DFT results

r2SCAN run on Am6WO12 [R-3] finished: magnetization = 1.50 T